DFT results

At the PET-OMat-S (machine-learned potential) level, hexagonal ZrB₂ (space group P6/mmm) (lattice fixed to that of TaB₂) shows a bulk modulus of 353 GPa. In experiments on unstrained ZrB2 (AlB2 type, P6/mmm), the bulk modulus is 215 GPa. According to PBE, CsAg3O2 (space group P-3m1) (-1.6% biaxial strain in the (0001) plane) has a relative change in the (0001) interplanar spacing of 1.487 %. At the r²SCAN level, NbW2Ge3Si3 (space group I4mm) (+2% biaxial strain in the (100) plane) shows a unit-cell parameter c of 24.84 Å, a calculated density of 9.408 g cm⁻³, an average nearest-neighbor distance of 2.674 Å, a shortest bond length from W to its first coordination sphere of 2.659 Å, a maximum first-shell bond length around tungsten of 2.821 Å and a relative change in the (100) interplanar spacing of -1.512 %. At the PET-OMat-S (machine-learned potential) level, RuCoNiSi6 (space group Imm2) (at 4 GPa) shows a cell volume per atom of 14 Å^3/atom. According to r²SCAN, a sheet of SnGeBi4Te8 has a cell length a of 4.389 Å, a b lattice parameter of 7.621 Å, an average nearest-neighbor distance of 3.053 Å, a vertical height h between the lowest and highest atoms of 11.16 Å, a shortest bond length from Ge to its first coordination sphere of 3.040 Å and a maximum first-shell bond length around germanium of 3.042 Å. According to LDA, orthorhombic InAlN₂ (space group Pmc2₁) (+0.8% biaxial strain parallel to (001)) has a calculated band-gap energy of 1.5 eV. Experiment gives Al0.5In0.5N (alloy, wurtzite, P63mc) an optical gap of 2.56 eV (film, sputtered on sapphire, degenerate n-type 10^20-10^21 cm-3, Burstein-Moss shifted). According to optB88-vdW, ZnAl2HfO6 (space group P-3m1) has a calculated lowest direct band-gap energy E_dir of 1.179 eV. At the HSE06 level, rock-salt GeTe shows a calculated lowest direct band-gap energy E_dir of 0.258 eV.